HISS gives P at the Si position complexed with a vacant O site (P_Si–Vac_O) in quartz (silicon dioxide) [P3_221, trigonal] (spin state with total moment 1 μB for defect charge 0 and 0 μB for defect charge -1, metastable form of the defect at charge -1) (remark: such values missed their lab check) an emission linewidth at 0 K for hole capture by the -1 charge state of 0.63 eV.
DD-r²SCAN predicts that an O interstitial (O_i) in corundum (aluminium oxide) (M_tot = 1 μ_B at q = +1, M_tot = 0 μ_B at q = 0) (remark: such values missed their lab check) has a full width at half maximum of the emission band at 0 K for electron capture at charge +1 of 0.51 eV.
HISS predicts that Ru at the Hf position (Ru_Hf) in baddeleyite-type hafnium dioxide (M_tot = 1 μ_B at q = -1, M_tot = 0 μ_B at q = -2) (remark: the host also self-traps holes; such values missed their lab check) has an emission linewidth at 0 K for hole capture by the -2 charge state of 0.55 eV.
HISS predicts that Sb on N's site in β-Si3N4 [P63/m] (on the N site with 3 Si neighbours at a mean 1.74 Å, net spin 0 μB at charge +2 and 1 μB at charge +1, in a metastable form at charge +2) (remark: it has rearranged away from the named sites; one charge is never the lowest (negative U); such values missed their lab check) has a full width at half maximum of the emission band at 0 K for electron capture at charge +2 of 0.57 eV and an emission linewidth at 0 K for hole capture by the +1 charge state of 0.60 eV.
HISS gives Ti at the Si position complexed with a vacant C site (Ti_Si–Vac_C) in 4H-silicon carbide (on a hexagonal C lattice site and a quasi-cubic Si lattice site, total spin moment 1 μB in the -1 charge state and 0 μB in the -2 charge state) (remark: such values missed their lab check) an emission linewidth at 0 K for hole capture by the -2 charge state of 0.41 eV.
DD-r²SCAN predicts that Se at the Si position (Se_Si) in zinc-blende Si0.5Ge0.5 [F-43m, cubic] (ordered alloy, total magnetic moment 1 μB for q = +1 and 0 μB for q = 0) (remark: such values missed their lab check) has a full width at half maximum of the emission band at 0 K for electron capture at charge +1 of 0.06 eV and an emission linewidth at 0 K for hole capture by the 0 charge state of 0.06 eV.
HISS gives Re at the Zr position (Re_Zr) in m-zirconium oxide (M_tot = 0 μ_B at q = +3, M_tot = 1 μ_B at q = +2) (remark: such values missed their lab check) a full width at half maximum of the emission band at 0 K for electron capture at charge +3 of 0.58 eV.
HISS predicts that Ni at the In position (Ni_In) in c-indium sesquioxide (In site with 6 O ligands, mean bond length 2.18 Å, net spin moment 0 μB when the charge is +1 and 1 μB when it is 0) (remark: a lower electronic state was found; such values missed their lab check) has a full width at half maximum of the emission band at 0 K for electron capture at charge +1 of 0.51 eV.